First-principles data

formula  symmetry  method  formation energy per atom [eV atom⁻¹]
VTi₂Ta₂N₅  P6̄m2  r²SCAN  -1.41